Simulation summary

Q: What does HSE06 give for N-on-O substitution close to the Al2O3/Al0.25Ga0.75N(0001) heterointerface (2.8 Å inside the a-Al2O3 layer, measured from interface 1 with the Ga-face (0001) of Al0.25Ga0.75N, site bonded to 4 Al atoms) (remark: one site in one model; its depth differs with its charge)?
A: The net spin moment (charge state +1) is 0.00 μB, the length of the N atom's shortest bond, to O (charge state +1) is 1.437 Å and the intrinsic atomic orbital (IAO) charge of the N atom (charge state +1) is -0.65 e.

Task: estimate the HSE06 result for Zn on Hf's site near the interface of amorphous HfO2 on amorphous InGa3Zn2O8 (0.1 Å into the amorphous InGa3Zn2O8 from interface 1, at a site bonded to 6 O) (remark: one site in one model).
Answer: net spin moment (charge state 0) 0.00 μB, length of the Zn atom's shortest bond, to O (charge state 0) 1.966 Å and intrinsic atomic orbital (IAO) charge of the Zn atom (charge state 0) 1.50 e

Q: What does HSE06 give for interstitial O near the a-Al2O3/a-InGaZnO4 interface (6.0 Å from interface 2 on the amorphous InGaZnO4 side, 2 O neighbours at q = +2, 1 Ga, 3 In and 1 Zn neighbours at q = -2) (remark: one site in one model)?
A: The net spin moment (charge state -1) is 1 μB, the length of the O atom's shortest bond, to Ga (charge state -1) is 1.910 Å, the intrinsic atomic orbital (IAO) charge of the O atom (charge state -1) is -0.66 e and the largest Hirshfeld spin of one atom, on O (charge state -1) is 0.55 μB.

Q: What does HSE06 give for substitutional O on the C site with added H near the SiO2/4H-SiC{0001} interface (distance from interface 1 4.2 Å, within 4H-SiC, (0001) Si-face in contact with SiO2) (remark: one site in one model)?
A: The net spin moment (charge state -1) is 0.00 μB.

Task: estimate the HSE06 result for a near-interface As vacancy at Al2O3 on cation-terminated In0.5Ga0.5As(001) (site 4.9 Å inside In0.5Ga0.5As from interface 1, where the upper (001) face of In0.5Ga0.5As, terminated by cations, meets Al2O3, with 2 Ga and 2 In nearest neighbours) (remark: one site in one model).
Answer: net spin moment (charge state +2) 1 μB, shortest distance across the vacancy, In-In (charge state +2) 3.97 Å and largest Hirshfeld spin of one atom, on In (charge state +2) 0.33 μB

Q: What does HSE06 give for an O vacancy with added NH near the interface of orthorhombic HfO2(100) on amorphous SiO2 (0.3 Å into the orthorhombic HfO2 from interface 1) (remark: one site in one model)?
A: The net spin moment (charge state 0) is 0.00 μB.

Task: estimate the HSE06 result for Hf-site Si near the a-HfO2/a-InGaZn4O7 interface (interface 1, depth 1.2 Å into a-HfO2, 5 oxygen neighbors) (remark: one site in one model).
Answer: net spin moment (charge state 0) 0.00 μB, length of the Si atom's shortest bond, to O (charge state 0) 1.629 Å and intrinsic atomic orbital (IAO) charge of the Si atom (charge state 0) 1.69 e

Task: estimate the HSE06 result for a Ge monovacancy near the interface between GeO2 and Ge(001) (8.4 Å deep on the Ge side of interface 2, 4 Ge bonds at the site) (remark: one site in one model).
Answer: net spin moment (charge state -4) 0.00 μB and shortest distance across the vacancy, Ge-Ge (charge state -4) 2.96 Å

Q: What does HSE06 give for interstitial O near the interface of Si4O5N2 on Si(001) (2.7 Å into the amorphous Si4O5N2 from interface 1, bonded to 1 N + 1 Si at charge 0, bonded to 2 Si at charge -2) (remark: one site in one model)?
A: The net spin moment (charge state -2) is 0.00 μB, the length of the O atom's shortest bond, to Si (charge state -2) is 1.657 Å and the intrinsic atomic orbital (IAO) charge of the O atom (charge state -2) is -0.95 e.

Q: What does HSE06 give for an N vacancy with 2 H atoms added near the interface between Al2SiO5 and GaN(0001) (Al2SiO5/GaN interface 1, gallium-polar (0001) orientation of the GaN, 1.5 Å into the GaN) (remark: one site in one model; the defect moves or rebonds away from this site)?
A: The net spin moment (charge state +3) is 0.00 μB.

Task: estimate the HSE06 result for interstitial H near the a-ZrO2/a-Al2O3 interface (z = 0.3 Å into a-Al2O3 (z = 0 at interface 2), nearest bonded atoms 1 O at q = +1 and 2 Zr at q = -1) (remark: one site in one model; the H stays a proton, with its electrons on the stack's own atoms).
Answer: net spin moment (charge state 0) 1 μB, length of the H atom's shortest bond, to O (charge state 0) 0.966 Å, intrinsic atomic orbital (IAO) charge of the H atom (charge state 0) 0.37 e and largest Hirshfeld spin of one atom, on Zr (charge state 0) 0.38 μB

Q: What does HSE06 give for an adatom of Zr on free-standing monolayer 2H-MoSe2 (remark: the same atoms are lower as another defect; such sites, shapes and spins missed their lab check)?
A: The net spin moment (charge -1) is 5 μB, the distance from the Zr atom to its nearest neighbour, Se (charge -1) is 2.53 Å, the height of the Zr atom above the sheet's outer atomic plane (charge -1) is 1.61 Å and the Bader charge of the Zr atom (charge -1) is 1.06 e.

Q: What does HSE06 give for interstitial O near the interface of HfO2 on GaN(0001) (1.0 Å into the amorphous HfO2 from interface 1, the Ga face, (0001), of GaN against HfO2, bonded to 2 Ga + 1 N at charge +2, bonded to 1 Ga + 2 Hf at charge -2) (remark: one site in one model; the defect moves or rebonds away from this site)?
A: The net spin moment (charge state -2) is 0.00 μB, the length of the O atom's shortest bond, to Ga (charge state -2) is 1.838 Å and the intrinsic atomic orbital (IAO) charge of the O atom (charge state -2) is -0.71 e.

Task: estimate the HSE06 result for Si on Al's site near the interface of amorphous Al2O3 on amorphous SiO2 (1.0 Å into the amorphous Al2O3 from interface 2, at a site bonded to 4 O) (remark: one site in one model).
Answer: net spin moment (charge state 0) 1 μB, length of the Si atom's shortest bond, to O (charge state 0) 1.664 Å, intrinsic atomic orbital (IAO) charge of the Si atom (charge state 0) 1.51 e and largest Hirshfeld spin of one atom, on Si (charge state 0) 0.31 μB

Q: What does HSE06 give for the oxygen vacancy with added NH near the interface of orthorhombic Hf0.5Zr0.5O2(100) on amorphous SiO2 (0.3 Å deep in the o-phase Hf0.5Zr0.5O2, relative to interface 1) (remark: one site in one model; the passivant doesn't stay bonded at the defect; its depth differs with its charge)?
A: The net spin moment (charge state +3) is 1 μB and the largest Hirshfeld spin of one atom, on N (charge state +3) is 0.56 μB.

Q: What does HSE06 give for O interstitial near the SiO2–Si(110) interface (3.2 Å into the amorphous SiO2 from interface 1, bonded to 2 Si at charge 0, bonded to 1 H + 1 Si at charge -2) (remark: one site in one model)?
A: The net spin moment (charge state 0) is 0.00 μB, the length of the O atom's shortest bond, to Si (charge state 0) is 1.559 Å and the intrinsic atomic orbital (IAO) charge of the O atom (charge state 0) is -0.89 e.

Q: What does HSE06 give for an O vacancy plus H close to the interface between amorphous Al2O3 and β-phase Ga2O3(-201) (a-Al2O3 side of interface 2, d = 0.7 Å) (remark: one site in one model)?
A: The net spin moment (charge state +1) is 0.00 μB, the length of the H atom's shortest bond, to Ga (charge state +1) is 1.715 Å and the intrinsic atomic orbital (IAO) charge of the H atom (charge state +1) is -0.21 e.

Task: estimate the HSE06 result for interstitial H near the interface of Si2N2O on Si(001) (0.1 Å into the amorphous Si2N2O from interface 2, bonded to 1 N at charge +1, bonded to 1 Si at charge -1) (remark: one site in one model; its depth differs with its charge).
Answer: net spin moment (charge state -1) 0.00 μB, length of the H atom's shortest bond, to Si (charge state -1) 1.582 Å and intrinsic atomic orbital (IAO) charge of the H atom (charge state -1) -0.23 e

Q: What does HSE06 give for H interstitial near the HfO2–Ge(001) interface (3.9 Å deep in the Ge from interface 1, upper Ge(001) surface facing HfO2, bonds to 1 Ge at charge +1 vs. 1 Ge at charge -1) (remark: one site in one model)?
A: The net spin moment (charge state 0) is 1 μB, the length of the H atom's shortest bond, to Ge (charge state 0) is 1.682 Å, the intrinsic atomic orbital (IAO) charge of the H atom (charge state 0) is -0.07 e and the largest Hirshfeld spin of one atom, on Ge (charge state 0) is 0.27 μB.

Q: What does HSE06 give for a regular In atom (as a self-trapping site) near the interface of amorphous HfO2 on amorphous In3GaZn2O8 (interface 1, depth 3.1 Å into a-In3GaZn2O8, 5 oxygen neighbors) (remark: one site in one model)?
A: The net spin moment (charge state 0) is 0.00 μB.

Q: What does HSE06 give for F on N's site with added H near the interface of Si3N4 on the polar faces of GaN (Si3N4/GaN interface 1, gallium-polar (0001) orientation of the GaN, 1.2 Å into the GaN) (remark: one site in one model)?
A: The net spin moment (charge state +1) is 0.00 μB.

Q: What does HSE06 give for an O vacancy whose neighbors include 2 N in place of 2 O, near the interface of a-SiO2 on a-InGaZnO4 (a-InGaZnO4 side of interface 1, d = 1.3 Å) (remark: one site in one model; the defect moves or rebonds away from this site)?
A: The net spin moment (charge state +5) is 1 μB and the largest Hirshfeld spin of one atom, on N (charge state +5) is 0.58 μB.

Q: What does HSE06 give for missing O atom with Cl added, near the boundary of amorphous La2O3 on amorphous SiO2 (a-La2O3 side of interface 1, d = 1.8 Å) (remark: one site in one model)?
A: The net spin moment (charge state 0) is 1 μB, the length of the Cl atom's shortest bond, to La (charge state 0) is 2.959 Å, the intrinsic atomic orbital (IAO) charge of the Cl atom (charge state 0) is -0.30 e and the largest Hirshfeld spin of one atom, on La (charge state 0) is 0.31 μB.

Q: What does HSE06 give for an O vacancy with added F near the interface of HfO2/SiO2 on Si(001) (0.1 Å into the amorphous SiO2 from interface 1, the upper (001) face of Si against SiO2) (remark: one site in one model)?
A: The net spin moment (charge state +1) is 0.00 μB, the length of the F atom's shortest bond, to Si (charge state +1) is 1.778 Å and the intrinsic atomic orbital (IAO) charge of the F atom (charge state +1) is -0.46 e.